Computed values

- pristine Cu(111) against a methylated amorphous SiO2 model of SiOCH bearing 2.8 Si-CH3 and 1.4 OH groups per nm², initial uptake of dicarbonyl(cyclopentadienyl)(ethyl)ruthenium with no inhibitor, at 10 Pa precursor: transition-state theory on r²SCAN+rVV10 (no better than guessing on published processes) (remark: this method missed its lab check on sticking probabilities; first steps on ideal surfaces, not a film's selectivity; one patch of a glass that a learned potential made; the limits are for a further step that takes 1 s or no time; the slab may have a lower form; this approach missed its lab check on selectivity; uptake on Cu(111) may be too low) lower bound on log10 of the ratio of uptake rates, Cu(111) to SiOCH, at 150 °C 10.4, lower bound on log10 of the ratio of uptake rates, Cu(111) to SiOCH, at 250 °C 5.3, lower bound on log10 of the ratio of uptake rates, Cu(111) to SiOCH, at 350 °C 3.7, upper bound of log_10(r_Cu(111)/r_SiOCH), r = uptake rate, at 150 °C 15.0, upper bound of log_10(r_Cu(111)/r_SiOCH), r = uptake rate, at 250 °C 12.2, upper bound of log_10(r_Cu(111)/r_SiOCH), r = uptake rate, at 350 °C 10.0